bulk Cu in Fm-3m, etch reaction Cu(s) + HCl(g) + 2 PMe3(g) → CuCl(PMe3)2(g) + 0.5 H2(g)
functional: RPBE//r²SCAN+rVV10
remark: only r2SCAN+rVV10 has a lab check's verdict
ΔE_rxn per atom removed (overall reaction): -0.93 eV

gaseous TiCp(OMe)3, name: (cyclopentadienyl)trimethoxotitanium
functional: ωB97M-V without VV10//ωB97X-D3(BJ)
remark: not checked against measurements
isotropic static electronic polarizability: 21.0 Å^3

non-crystalline SiO₂ with 4.1 surface OH groups per square nanometer, inhibitor layer of methanesulfonic acid (bound by MeSO3H + OH* → CH3SO3* + H2O), 1.45 nm² of surface per supercell
functional: HSE06-D3(BJ)//r²SCAN+rVV10
remark: r2SCAN+rVV10 missed its lab check on layers' densities and losses; one patch of a glass that a learned potential made; the slab has a lower form
reaction energy per added molecule from 0 to 0.7 per nm²: -0.53 eV
reaction energy per added molecule from 0.7 to 1.4 per nm²: -0.23 eV
reaction energy per added molecule from 1.4 to 2.1 per nm²: -0.23 eV
reaction energy per added molecule from 2.1 to 2.8 per nm²: -0.13 eV
reaction energy per added molecule from 2.8 to 3.4 per nm²: -0.17 eV
reaction energy per added molecule from 3.4 to 4.1 per nm²: 0.73 eV

Si(111), with one H on each top Si atom, ordered monolayer of the alkene C20H40 (Si-H* + R-CH=CH2 → Si-CH2CH2R*, R = octadecyl), 3.13 molecules per nm², 2 per cell
functional: BEEF-vdW on rev-vdW-DF2 geometries
remark: this kind of calculation missed its lab check; such changes were mostly too negative
coating-induced vacuum level shift without band bending: -0.68 eV

dissociation of an isolated RuCl₂(CO)₂ molecule into RuCl(CO)₂ and Cl⁻ upon capture of a free electron
functional: ωB97M-V//ωB97X-D3(BJ)
remark: not checked against measurements
reaction threshold energy from thermochemistry at 0 K: -0.77 eV

CH₃O adsorbed on the Ir (111) facet
functional: rev-vdW-DF2
net Bader charge of the adsorbate: -0.39 e
ΔΦ_ads at an area of 1.03 nm² per adsorbate: -0.73 eV
maximum harmonic vibrational wavenumber of the adsorbate: 3027 cm⁻¹

fragmentation of surface-bound Mo(C₆H₆)₂ into surface-bound Mo(C₆H₆) and C₆H₆ on the (110) face of molybdenum initially covered by 1.1 C₆H₆/nm², slab area 1.75 × 10⁻¹⁴ cm² per cell
functional: harmonic transition-state theory on rev-vdW-DF2
remark: this method missed its lab check on clean surfaces' barriers; the barrier may be too high, as the path starts above the reactants' lowest state; a lower path, on which other bonds change too, may exist; the path may rise further; any barrier to entering the layer is left out; only an estimate, as no saddle converged; may be too fast, as any rise to the separated fragments isn't counted
log₁₀ of the reaction probability per gas-surface collision at 300 °C, without blocking by the layer: -1.4

B/Pt(111) adlayer system with atomic B, slab area 1.29 × 10⁻¹⁴ cm² per cell
functional: r²SCAN+rVV10//rev-vdW-DF2
remark: the surface itself rearranges; may be far too high, as forms that rebuild the surface were set aside
mean energy of formation per adsorbate from BH₃(g) and H₂(g) at 7.0 per nm²: -1.89 eV
mean energy of formation per adsorbate from BH₃(g) and H₂(g) at 9.3 per nm²: -1.78 eV
mean energy of formation per adsorbate from BH₃(g) and H₂(g) at 14.8 per nm²: -1.42 eV
mean energy of formation per adsorbate from BH₃(g) and H₂(g) at 21.8 per nm²: -1.16 eV
mean energy of formation per adsorbate from BH₃(g) and H₂(g) at 23.3 per nm²: -1.06 eV

Re2C in P63/mmc
functional: r²SCAN + spin-orbit coupling
remark: not checked against measurements
(ħω_p,a)²: 25.2 eV²
ħ²ω_p² (Drude, E ∥ c): 59.0 eV²

bare (0001) face of ruthenium, (benzene)(1,3-cyclohexadiene)ruthenium adsorbed on a full inhibitor layer of butanethiol (bound by BuSH → C4H9S* + ½ H2; 5.7 per nm²), 1.57 nm² of surface per supercell
functional: rev-vdW-DF2//r²SCAN+rVV10
remark: not checked against measurements
energy change on adsorption of the intact molecule (negative if bound): -0.49 eV

N occupying the oxygen site in a-InGaZnO₄, O site with bonds to Ga (1.85, 1.86 Å) and Zn (2.11 Å) before defect formation, εF at the CBM, μ = ½E(N₂) and ½E(O₂)
functional: hybrid DFT (HSE06)
remark: a learned potential made the glass; not checked against measurements, and a related check on crystals missed; one site in one model
E_f (q = -1): 3.69 eV

NO⁻ + Mo(CO) fragmentation channel of gas-phase Mo(CO)(NO)⁻
functional: ωB97M-V//ωB97X-D3(BJ)
remark: not checked against measurements; unsure, as CCSD(T) disagrees; the double hybrid and the other functionals disagree; spin-contaminated
fragmentation energy at 0 K: 3.62 eV

Ti(N(CH3)2)3Cp adsorbed on Si-terminated C54-TiSi2(111)
functional: RPBE//rev-vdW-DF2
remark: the same calculation in rev-vdW-DF2 missed its lab check
formation energy relative to gas-phase Ti(N(CH₃)₂)3Cp: 0.48 eV
formation energy taking Ti(s), CH₄(g), NH₃(g) and H₂(g) as the reference states: 12.31 eV

the gas-phase reaction Cu(iPr-amd) → Cu(CH3) + CH3CH(CH3)NC(CH3)NCHCH3, iPr-amd: N,N'-diisopropylacetamidinate
functional: PBE0-D3(BJ)
remark: not checked against measurements
enthalpy change for the reaction at 298 K: 139.0 kJ/mol
molar reaction entropy at 298 K, 1 bar: 179 J/(mol K)

Al(110) surface carrying 6.7 adsorbed hydrogen atoms per nm², with no termination before adsorption, periodic surface cell, 0.90 nm² in area
functional: RPBE//r²SCAN+rVV10
remark: a rebuilt layer, which a real surface needn't reach; r2SCAN+rVV10 missed its lab check on level shifts
work function: 4.49 eV
ΔΦ relative to the unmodified surface: 0.46 eV

adsorbed CH₃NC on Al/Rh-terminated RhAl(110)
functional: rev-vdW-DF2
net Bader charge of the adsorbate: -0.03 e
ΔΦ_ads at an area of 1.01 nm² per adsorbate: -1.28 eV
maximum harmonic vibrational wavenumber of the adsorbate: 3011 cm⁻¹

gaseous HfHCl⁻, doublet, anion of: chlorohydridohafnium
functional: ωB97X-D3(BJ)
vibrational zero-point energy: 0.108 eV

Ta(NH)F₄_ad on N-term. ε-TaN(101̄1)
functional: rev-vdW-DF2
remark: this method missed its lab check; some starts fell apart, so it may be short-lived
formation energy taking Ta(s), HF(g), NH₃(g) and H₂(g) as the reference states: -8.55 eV

bilayer of WSSe (S-W-Se from the bottom) on MoSSe (S-Mo-Se from the bottom) sliding from AbA BaB to AbA CbC stacking, stacking order: bottom → top, anions: uppercase, in-plane lattices: strained to match
functional: rev-vdW-DF2
remark: not checked against measurements
lattice parameter a: 3.231 Å
change in the vacuum-to-vacuum electric potential difference, top minus bottom: -18.7 mV
switchable P_2D (half the absolute change in vertical dipole per area): 0.083 pC/m

TiN(111) surface with 1 ML of NH at the lattice positions of the next N layer, reaction N-H* + RuO4 → N-RuO3(OH)*, 0.93 nm² of surface per supercell
functional: optB88-vdW//r²SCAN+rVV10
remark: not checked against measurements; a structure isn't fully relaxed; other bonds change too
ΔE_rxn (separated reactants → adsorbed products, surface annealed): -2.72 eV

gas-phase reaction LaCp3(thf) → LaCp3 + THF, thf: tetrahydrofuran
functional: ωB97M(2)//PBE0-D3(BJ)
remark: not checked against measurements
DH_298 (bond dissociation enthalpy): 80.3 kJ/mol

bare W(110), reaction HfI4 → HfI3* + I* at a full inhibitor layer of butanethiol (bound by BuSH → C4H9* + S* + ½ H2; 2.7 per nm²), less one molecule per cell,, 1.48 nm² cell, gas at 10 Pa
functional: transition-state theory on rev-vdW-DF2//r²SCAN+rVV10
remark: not checked against measurements; from a constrained structure, not a true saddle; the inhibitors move aside, over an unknown barrier; with estimated vibrations
Arrhenius activation energy of the surface reaction starting from the adsorbed state at 250 °C: 0.10 eV
log10 of the forward rate constant from the adsorbed state (s⁻¹) at 250 °C: 12.2
log10 of the rate constant of the reverse reaction in s⁻¹ at 250 °C: 11.7
log10 of the forward turnover frequency in s⁻¹ at 250 °C, neglecting the reverse reaction: 3.9

Ca2Pd3Ge in R-3m, r2SCAN structure
functional: DFT (PBEsol)
vF (Fermi-surface average): 6.92 ×10⁵ m/s

gallium nitride GaN, Mo_Ga defect, total spin moment of 0 μB in the +3 charge state and 1 μB in the +2 charge state
functional: HISS
remark: from an extrapolated curve; such barriers missed their lab check, and real ones can be far lower
classical electron trapping barrier from configuration-coordinate potential energy curves, defect charge +3 before capture: 2.03 eV